Formula	Space group	Case	Theory	Result
ZrSnSe4	Imm2	-	r²SCAN+rVV10 and r²SCAN	ν of the strongest IR band 174 cm^-1; intensity of the strongest infrared line 577 km/mol; summed IR intensity ΣI_IR 1339 km/mol; highest LO frequency of the IR-active modes 298 cm^-1
C4H6FN3Zn	I-42d	-	r²SCAN and r²SCAN+rVV10	static dielectric constant 4
Mg2Mn3O8	C2/m	-	r²SCAN+U and HSE06	ν of the strongest IR band 457 cm^-1; intensity of the strongest infrared line 2237 km/mol; summed IR intensity ΣI_IR 11479 km/mol; highest LO frequency of the IR-active modes 759 cm^-1
BaNiGe	Pnma	-	DFT (r2SCAN)	square root of the a-axis mean-square displacement of Ge at 298 K 0.128 angstrom; √⟨u_b²⟩ of Ge at 298 K 0.086 angstrom; rms vibrational amplitude of germanium in the c direction at 298 K 0.104 angstrom
LiGeTaO5	P21/c	for T = 600 K	DFT (r2SCAN)	κph ∥ a 3.8 W m-1 K-1; κ_lat (b axis) 2.3 W m-1 K-1; LTC along the c-axis 3.6 W m-1 K-1
CsW3Br3Cl4	P-31c	-	r²SCAN+U+rVV10 and r²SCAN+U	ν of the strongest IR band 170 cm^-1; intensity of the strongest infrared line 95.7 km/mol; summed IR intensity ΣI_IR 548 km/mol; highest LO frequency of the IR-active modes 324 cm^-1
ScSiSe3	R-3	holes	HSE06 + SOC	S (600 K, doping 1e+18 cm⁻³) 757 μV/K; S (600 K, doping 1e+19 cm⁻³) 558 μV/K; S (600 K, doping 1e+20 cm⁻³) 360 μV/K; S (600 K, doping 1e+21 cm⁻³) 165 μV/K
In2Te3	Imm2	-	r²SCAN+rVV10	cV(298 K) 0.198 kJ/(kg K)